Simulation summary

We ran HSE06-D3(BJ)//r²SCAN+rVV10 on the etch step HCl(g) → Cl (on 1 Si) + H (on 1 N) (HCl splitting its H-Cl bond, starting over Si and N) on clean β-Si3N4(10-10) surface (cell area 1.32 nm²) (remark: not checked against measurements; a barrierless path may exist) and found that its energy barrier for the reverse reaction is 3.69 eV.